DFT results

With PET-OMat-S (machine-learned potential), we obtain for SnGe2Si3N8 (No. 6) (uniaxially strained by +2% along [010]) an average volume per atom of 12.3 Å³/atom.
With DFT (PBEsol), we obtain for Lu2AlGaO6 (No. 8) an enthalpy of formation of -2.87 eV atom⁻¹.
With PBE+U, we obtain for Mn5InO7 (No. 194) a largest local spin magnetic moment μ_spin of 4.570 Bohr magnetons.
With BLYP, we obtain for 15R-ZnS (under +3.38% shear between [1-100] and [0001]) a hole effective mass (harmonic mean over directions) of 0.415 m0, an E(ε) − E(0) of 2.116 meV per atom and a shearing stress of 0.923 GPa. In the lab, unstrained ZnS (phase not stated) shows a hole mass of 0.57 m_e (weighted average).
With PBEsol0, we obtain for Sr3ZrSn2O9 (P-3m1) a computed E_gap of 5.12 eV.
With SevenNet-0 (machine-learned potential), we obtain for RhNi3CuAl5 (P4mm) (remark: without LO-TO splitting) an ω_max(Γ) of 335 cm^-1.
Calculations on WSeTe (No. 186) with PBE+D3(BJ) yield an average volume per atom of 21.9 Å³/atom.
Calculations on ScB3N4 (Imm2) (at 3 GPa) with rVV10 yield a lattice parameter along the a axis of 2.650 Å, a b-axis length of 9.097 Å, a cell length c of 6.248 Å, a mass per unit volume of 2.942 g cm⁻³, a mean nearest-neighbour (NN) spacing of 1.497 Å and an average Sc-site bond length (3 nearest neighbors) of 2.041 Å.